Computed values

Q: What does r2SCAN+rVV10 give for the reaction MoCl5 → MoCl4* + Cl* at a full inhibitor layer of methanethiol (bound by MeSH → CH3S* + ½ H2; 6.2 per nm²) on clean TiN(100) surface (cell footprint 1.78 nm²)?
A: The Bader atomic charge of the Ti atom taking part in the reaction, at the transition state is 1.98 e, the Bader atomic charge of the Mo atom taking part in the reaction, at the transition state is 1.77 e and the Bader atomic charge of the Cl atom taking part in the reaction, at the transition state is -0.63 e.